Formula; Symmetry; Theory; Result
Ba2EuBiO6; P-1, no. 2; r2SCAN shifted to the HSE06 gap; "refractive index n (λ → ∞) 1.95; clamped-ion dielectric permittivity ε(∞) 3.82; real part of the complex refractive index at 589 nm 1.99; birefringence in the long-wavelength limit 0.013; birefringence at 589 nm 0.021; Abbe number 32"
CrVO4-type indium vanadate; -; r2SCAN shifted to the HSE06 gap; "refractive index n (λ → ∞) 2.00; clamped-ion dielectric permittivity ε(∞) 4.00; real part of the complex refractive index at 589 nm 2.05; birefringence in the long-wavelength limit 0.089; birefringence at 589 nm 0.090; Abbe number 27"
C7H3OClF2; P-1; r2SCAN+rVV10 shifted to the HSE06 gap; "refractive index n (λ → ∞) 1.78; clamped-ion dielectric permittivity ε(∞) 3.17; real part of the complex refractive index at 589 nm 1.83; birefringence in the long-wavelength limit 0.437; birefringence at 589 nm 0.502; Abbe number 19"
C7H12AlBCl6N2; P21, no. 4; r2SCAN+rVV10 shifted to the HSE06 gap; "refractive index n (λ → ∞) 1.69; clamped-ion dielectric permittivity ε(∞) 2.87; real part of the complex refractive index at 589 nm 1.74; birefringence in the long-wavelength limit 0.076; birefringence at 589 nm 0.096; Abbe number 20"
Pr2Ti3O8Cl2; Pbcn, no. 60; r2SCAN shifted to the HSE06 gap; "refractive index n (λ → ∞) 2.07; clamped-ion dielectric permittivity ε(∞) 4.28; real part of the complex refractive index at 589 nm 2.12; birefringence in the long-wavelength limit 0.032; birefringence at 589 nm 0.038; Abbe number 30"
YIn2PuSe4; P2/m; r2SCAN+rVV10 shifted to the HSE06 gap; "refractive index n (λ → ∞) 2.91; clamped-ion dielectric permittivity ε(∞) 8.47; real part of the complex refractive index at 589 nm 3.21; birefringence in the long-wavelength limit 0.045; birefringence at 589 nm 0.428; lowest photon energy with direct absorption coefficient α_dir ≥ 1 μm⁻¹ 1.72 eV"
ZnInAlO4; Cmcm, no. 63; r2SCAN shifted to the HSE06 gap; "refractive index n (λ → ∞) 1.84; clamped-ion dielectric permittivity ε(∞) 3.39; real part of the complex refractive index at 589 nm 1.87; birefringence in the long-wavelength limit 0.031; birefringence at 589 nm 0.028; Abbe number 37"
NpH2F4; P2/m; r2SCAN+rVV10 shifted to the HSE06 gap; "refractive index n (λ → ∞) 1.50; clamped-ion dielectric permittivity ε(∞) 2.26; real part of the complex refractive index at 589 nm 1.52; birefringence in the long-wavelength limit 0.069; birefringence at 589 nm 0.080; Abbe number 39"
RbErZnS3; Cmcm; r2SCAN+rVV10 shifted to the HSE06 gap; "refractive index n (λ → ∞) 2.16; clamped-ion dielectric permittivity ε(∞) 4.67; real part of the complex refractive index at 589 nm 2.25; birefringence in the long-wavelength limit 0.104; birefringence at 589 nm 0.123; Abbe number 19"
C14H16O4Se; C2/c, no. 15; r2SCAN+rVV10 shifted to the HSE06 gap; "refractive index n (λ → ∞) 1.79; clamped-ion dielectric permittivity ε(∞) 3.21; real part of the complex refractive index at 589 nm 1.83; birefringence in the long-wavelength limit 0.329; birefringence at 589 nm 0.376; Abbe number 29"
Rb2Y2PaS6; C2/m, no. 12; r2SCAN+rVV10 shifted to the HSE06 gap; "refractive index n (λ → ∞) 2.09; clamped-ion dielectric permittivity ε(∞) 4.38; real part of the complex refractive index at 589 nm 2.40; birefringence in the long-wavelength limit 0.163; birefringence at 589 nm 0.496; lowest photon energy with direct absorption coefficient α_dir ≥ 1 μm⁻¹ 2.02 eV"
C10H12O2; P-1, no. 2; r2SCAN+rVV10 shifted to the HSE06 gap; "refractive index n (λ → ∞) 1.63; clamped-ion dielectric permittivity ε(∞) 2.65; real part of the complex refractive index at 589 nm 1.65; birefringence in the long-wavelength limit 0.161; birefringence at 589 nm 0.174; Abbe number 47"
CuZnP2O7; P21/c, no. 14; r2SCAN shifted to the HSE06 gap; "refractive index n (λ → ∞) 1.71; clamped-ion dielectric permittivity ε(∞) 2.91; real part of the complex refractive index at 589 nm 1.73; birefringence in the long-wavelength limit 0.102; birefringence at 589 nm 0.115; Abbe number 45"
Rb2CuAuH6; I4/mmm; r2SCAN shifted to the HSE06 gap; "refractive index n (λ → ∞) 2.23; clamped-ion dielectric permittivity ε(∞) 4.97; real part of the complex refractive index at 589 nm 2.57; birefringence in the long-wavelength limit 0.497; birefringence at 589 nm 0.859; lowest photon energy with direct absorption coefficient α_dir ≥ 1 μm⁻¹ 2.58 eV"
wurtz-kesterite Li2ZnGeSe4; -; r2SCAN shifted to the HSE06 gap; "refractive index n (λ → ∞) 2.33; clamped-ion dielectric permittivity ε(∞) 5.43; real part of the complex refractive index at 589 nm 2.48; birefringence in the long-wavelength limit 0.027; birefringence at 589 nm 0.049; Abbe number 11"
ScTiTaO6; P42nm, no. 102; r2SCAN shifted to the HSE06 gap; "refractive index n (λ → ∞) 2.22; clamped-ion dielectric permittivity ε(∞) 4.91; real part of the complex refractive index at 589 nm 2.29; birefringence in the long-wavelength limit 0.114; birefringence at 589 nm 0.118; Abbe number 23"